disulfur dichloride (Aea2) / rev-vdW-DF2 (remark: doubtful) / direction-averaged hole mass m_h (harmonic mean): 2.496 m_0
FeSi-type osmium monosilicide (P213), (111) in-plane biaxial strain of -2% / DFT (PBEsol) (remark: without LO-TO splitting) / ω_max(Γ): 494 cm-1